Simulation summary

Formula & Space group & Method & Result \\
\hline
AuCu3-type ThSn3 & Pm-3m & PBEsol & logarithmic mean energy of the phonons that couple 9.3 meV; London penetration depth without defects 35 nm; coherence length without defects 470 nm; spread of the superconducting gap over the Fermi surface 37 %; product of λ and the phonons' mean square energy 71 meV² \\
LaRhGeSi & Cmcm & PBEsol & logarithmic mean energy of the phonons that couple 12.7 meV; London penetration depth without defects 55 nm; coherence length without defects 185 nm; spread of the superconducting gap over the Fermi surface 29 %; product of λ and the phonons' mean square energy 192 meV² \\
Ra3BaPt2 & P3m1 & PBEsol & logarithmic mean energy of the phonons that couple 5.5 meV; product of λ and the phonons' mean square energy 7 meV² \\
LaLuMg$_{2}$ & Fm$\bar{3}$m & PBEsol & logarithmic mean energy of the phonons that couple 10.8 meV; London penetration depth without defects 70 nm; coherence length without defects 1566 nm; product of λ and the phonons' mean square energy 91 meV² \\
LuCoGa5 & P4/mmm & PBEsol & logarithmic mean energy of the phonons that couple 15.5 meV; product of λ and the phonons' mean square energy 84 meV² \\
LaAl3 & Pm-3m & PBEsol & logarithmic mean energy of the phonons that couple 16.7 meV; London penetration depth without defects 43 nm; coherence length without defects 1192 nm; product of λ and the phonons' mean square energy 167 meV² \\
C49 hafnium disilicide & - & PBEsol & logarithmic mean energy of the phonons that couple 23.7 meV; product of λ and the phonons' mean square energy 201 meV² \\
LuZrTcZn & P4mm & PBEsol & logarithmic mean energy of the phonons that couple 13.8 meV; London penetration depth without defects 50 nm; coherence length without defects 950 nm; product of λ and the phonons' mean square energy 114 meV² \\
Rh$_{3}$TlSn$_{2}$ & P6/mmm & PBEsol & logarithmic mean energy of the phonons that couple 11.8 meV; product of λ and the phonons' mean square energy 58 meV² \\
ThCuTl & P6$_{3}$mc & PBEsol & logarithmic mean energy of the phonons that couple 9.3 meV; product of λ and the phonons' mean square energy 34 meV² \\
MoGaB & Cmcm & PBEsol & logarithmic mean energy of the phonons that couple 26.4 meV; product of λ and the phonons' mean square energy 342 meV² \\
Ti$_{2}$MoH$_{2}$ & I4/mmm & PBEsol & logarithmic mean energy of the phonons that couple 20.8 meV; London penetration depth without defects 51 nm; coherence length without defects 72 nm; spread of the superconducting gap over the Fermi surface 44 %; product of λ and the phonons' mean square energy 1156 meV² \\
NaAgPb$_{5}$ & P4/mmm & PBEsol & logarithmic mean energy of the phonons that couple 5.4 meV; London penetration depth without defects 49 nm; coherence length without defects 1032 nm; product of λ and the phonons' mean square energy 27 meV² \\
ReTc3 & P63/mmc & PBEsol & logarithmic mean energy of the phonons that couple 17.1 meV; London penetration depth without defects 34 nm; coherence length without defects 50 nm; spread of the superconducting gap over the Fermi surface 46 %; product of λ and the phonons' mean square energy 311 meV² \\
La$_{5}$ThIn$_{2}$ & P4/mmm & PBEsol & logarithmic mean energy of the phonons that couple 7.5 meV; London penetration depth without defects 85 nm; coherence length without defects 18 nm; spread of the superconducting gap over the Fermi surface 22 %; product of λ and the phonons' mean square energy 93 meV² \\
PdGaSi & F-43m & PBEsol & logarithmic mean energy of the phonons that couple 11.5 meV; London penetration depth without defects 35 nm; coherence length without defects 361 nm; spread of the superconducting gap over the Fermi surface 28 %; product of λ and the phonons' mean square energy 227 meV² \\
LiCaAl & Imma & PBEsol & logarithmic mean energy of the phonons that couple 19.7 meV; product of λ and the phonons' mean square energy 173 meV² \\
SrNbO$_{3}$ & Pnma & PBEsol & logarithmic mean energy of the phonons that couple 31.9 meV; product of λ and the phonons' mean square energy 493 meV² \\
Ti$_{2}$AlN MAX phase & - & PBEsol & logarithmic mean energy of the phonons that couple 34.8 meV; product of λ and the phonons' mean square energy 480 meV² \\
SrPdSi & P2$_{1}$3 & PBEsol & logarithmic mean energy of the phonons that couple 14.8 meV; product of λ and the phonons' mean square energy 82 meV² \\
Ag$_{2}$Hg & Immm & PBEsol & logarithmic mean energy of the phonons that couple 8.5 meV; product of λ and the phonons' mean square energy 28 meV² \\
CaCuH & Cmcm & PBEsol & logarithmic mean energy of the phonons that couple 12.9 meV; London penetration depth without defects 61 nm; coherence length without defects 4093 nm; product of λ and the phonons' mean square energy 628 meV² \\
TiP (titanium phosphide) & Fm$\bar{3}$m & PBEsol & logarithmic mean energy of the phonons that couple 21.3 meV; London penetration depth without defects 44 nm; coherence length without defects 98 nm; spread of the superconducting gap over the Fermi surface 82 %; product of λ and the phonons' mean square energy 404 meV²; thermodynamic critical field at 0 K 59 mT \\
Ti$_{2}$CuN & P6$_{3}$/mmc & r2SCAN & logarithmic mean energy of the phonons that couple 15.1 meV; London penetration depth without defects in r2SCAN 72 nm; coherence length without defects in r2SCAN 2577 nm; product of λ and the phonons' mean square energy in r2SCAN 325 meV² \\
La$_{2}$GaAl$_{2}$Sn & Imm2 & PBEsol & logarithmic mean energy of the phonons that couple 10.9 meV; London penetration depth without defects 78 nm; coherence length without defects 1341 nm; product of λ and the phonons' mean square energy 86 meV² \\
Rb$_{2}$Au$_{3}$Te$_{3}$ & P$\bar{6}$2m & PBEsol & logarithmic mean energy of the phonons that couple 6.0 meV; product of λ and the phonons' mean square energy 30 meV² \\
Hf$_{2}$Zr$_{3}$S$_{3}$ & P$\bar{6}$m2 & PBEsol & logarithmic mean energy of the phonons that couple 16.8 meV; London penetration depth without defects 128 nm; coherence length without defects 632 nm; product of λ and the phonons' mean square energy 181 meV² \\
LiZn$_{2}$Al & Pmmn & PBEsol & logarithmic mean energy of the phonons that couple 18.9 meV; product of λ and the phonons' mean square energy 157 meV² \\
Ba$_{2}$AgGa & Amm2 & PBEsol & logarithmic mean energy of the phonons that couple 6.4 meV; London penetration depth without defects 102 nm; coherence length without defects 142 nm; spread of the superconducting gap over the Fermi surface 94 %; product of λ and the phonons' mean square energy 44 meV² \\
CuSb3 & R-3m & PBEsol & logarithmic mean energy of the phonons that couple 9.2 meV; London penetration depth without defects 31 nm; coherence length without defects 227 nm; spread of the superconducting gap over the Fermi surface 40 %; product of λ and the phonons' mean square energy 91 meV² \\
SrGeH & Cmcm & PBEsol & logarithmic mean energy of the phonons that couple 12.7 meV; London penetration depth without defects 65 nm; coherence length without defects 703 nm; product of λ and the phonons' mean square energy 352 meV² \\
BaInGe & P3m1 & PBEsol & logarithmic mean energy of the phonons that couple 7.1 meV; London penetration depth without defects 76 nm; coherence length without defects 198 nm; spread of the superconducting gap over the Fermi surface 40 %; product of λ and the phonons' mean square energy 57 meV² \\